With DFT (r2SCAN), we obtain for interstitial H near the interface of nitrided SiO2 on the polar faces of 4H-SiC (0.2 Å into the amorphous SiO2 from interface 2, the C face, (000-1), of 4H-SiC against nitrided SiO2, bonded to 1 N at charge +1, bonded to 1 C at charge -1) (remark: one site in one model; includes a wider rearrangement of the stack; its rebonding leaves an atom further out short of a bond; the same calculation in HSE06 missed its lab check) a thermodynamic transition level ε(+1/-1) relative to the 4H-SiC valence band maximum of 1.11 eV.

Calculations on a C dangling bond with three Si neighbors and an added Cl atom near the 4H-SiC(0001)/Al2O3 interface (4H-SiC(000-1) C-face/Al2O3, interface no. 2, 1.0 Å on the semiconductor side) with hybrid DFT (HSE06) (remark: one site in one model; a metastable level; a lower structure may be missing; includes a wider rearrangement of the stack; involves a charge that breaks a bond of the interface's own; the carrier is trapped on other atoms nearby; this method missed its lab check) yield a thermodynamic transition level ε(0/-2) relative to the 4H-SiC valence band maximum of 1.00 eV and a thermodynamic transition level ε(-1/-2) relative to the 4H-SiC valence band maximum of 0.42 eV.